formula, symmetry, functional, computed min. direct gap [eV]
InGaSe2, P-6m2, PBE+D3(BJ), 0.368